Q: What does r2SCAN+rVV10 give for Na2ZrO3 in C2/m, #12?
A: The net magnetic moment μ is 0.00 Bohr magnetons per atom.

Task: estimate the r2SCAN meta-GGA result for NaCa2N in P63/mmc.
Answer: net magnetic moment μ 0.00 Bohr magnetons per atom

Task: estimate the r2SCAN meta-GGA result for LaTa2O5N in P4/mmm.
Answer: net magnetic moment μ 0.00 Bohr magnetons per atom

Q: What does r2SCAN+D4 give for Zr2RhIrBi2 in P-4m2?
A: The net magnetic moment μ is 0.00 Bohr magnetons per atom.

Task: estimate the r2SCAN+D4 result for Hg3Mo2O8 in C2/m, #12.
Answer: net magnetic moment μ 0.00 Bohr magnetons per atom

Q: What does DFT (PBEsol) give for SrHgSbH in P-3m1, #164?
A: The net magnetic moment μ is 0.00 Bohr magnetons per atom.

Task: estimate the r2SCAN meta-GGA result for TiCuHg2 in F-43m, #216.
Answer: net magnetic moment μ 0.00 Bohr magnetons per atom

Task: estimate the DFT (PBEsol) result for ordered K0.5Na0.5NO2 in P-1, #2.
Answer: net magnetic moment μ 0.00 Bohr magnetons per atom

Q: What does r2SCAN meta-GGA give for BiSnSbO6 in P312, #149?
A: The net magnetic moment μ is 0.00 Bohr magnetons per atom.

Task: estimate the r2SCAN+rVV10 result for Ir2Pt2Be5 in I4/mmm, #139.
Answer: net magnetic moment μ 0.00 Bohr magnetons per atom

Task: estimate the r2SCAN+rVV10 result for HgPdF6 in R-3, #148.
Answer: net magnetic moment μ 0.00 Bohr magnetons per atom

Q: What does r2SCAN meta-GGA give for KP3S2 in P21/m?
A: The net magnetic moment μ is 0.00 Bohr magnetons per atom.

Q: What does r2SCAN meta-GGA give for Sr2AuTaO6 in I4/m, #87?
A: The net magnetic moment μ is 0.00 Bohr magnetons per atom.

Q: What does r2SCAN meta-GGA give for Zr3GeO7 in R3m, #160?
A: The net magnetic moment μ is 0.00 Bohr magnetons per atom.

Task: estimate the r2SCAN+rVV10 result for Zr2BeN in Cmcm, #63.
Answer: net magnetic moment μ 0.00 Bohr magnetons per atom

Task: estimate the r2SCAN meta-GGA result for MgBeB4 in Cmmm, #65.
Answer: net magnetic moment μ 0.00 Bohr magnetons per atom

Task: estimate the DFT (PBEsol) result for Na5PS4Br2 in Amm2.
Answer: net magnetic moment μ 0.00 Bohr magnetons per atom

Task: estimate the r2SCAN+rVV10 result for KInS2 in C2/c, #15.
Answer: net magnetic moment μ 0.00 Bohr magnetons per atom

Q: What does r2SCAN meta-GGA give for LiGa in P4/mmm?
A: The net magnetic moment μ is 0.00 Bohr magnetons per atom.

Q: What does r2SCAN+rVV10 give for NaBBr4 in I41/a, #88?
A: The net magnetic moment μ is 0.00 Bohr magnetons per atom.

Q: What does r2SCAN meta-GGA give for ThIn in Pbcm?
A: The net magnetic moment μ is 0.00 Bohr magnetons per atom.

Task: estimate the r2SCAN meta-GGA result for ThZr2B6 in P6/mmm, #191.
Answer: net magnetic moment μ 0.00 Bohr magnetons per atom

Task: estimate the rev-vdW-DF2 result for defect chalcopyrite CdAl2Se4.
Answer: net magnetic moment μ 0.00 Bohr magnetons per atom

Task: estimate the r2SCAN meta-GGA result for RbCaTaO4 in R-3, #148.
Answer: net magnetic moment μ 0.00 Bohr magnetons per atom

Task: estimate the r2SCAN meta-GGA result for Cs3(PF6)2I in R-3c, #167.
Answer: net magnetic moment μ 0.00 Bohr magnetons per atom

Q: What does r2SCAN meta-GGA give for ZrNbB4 in P6/mmm?
A: The net magnetic moment μ is 0.00 Bohr magnetons per atom.

Task: estimate the r2SCAN+rVV10 result for Sr2AgPH2 in P63/mmc, #194.
Answer: net magnetic moment μ 0.00 Bohr magnetons per atom

Task: estimate the r2SCAN meta-GGA result for MgB5 in C2/m, #12.
Answer: net magnetic moment μ 0.00 Bohr magnetons per atom

Q: What does r2SCAN meta-GGA give for Li2BaTiO4 in I-42m?
A: The net magnetic moment μ is 0.00 Bohr magnetons per atom.

Task: estimate the r2SCAN meta-GGA result for Sr2CaSb2 in P-3m1, #164.
Answer: net magnetic moment μ 0.00 Bohr magnetons per atom

Task: estimate the HSE06+D3 result for Pd3P2S8 in P-3m1, #164.
Answer: net magnetic moment μ 0.00 Bohr magnetons per atom

Task: estimate the r2SCAN+rVV10 result for K3SnS3 in C2/m.
Answer: net magnetic moment μ 0.00 Bohr magnetons per atom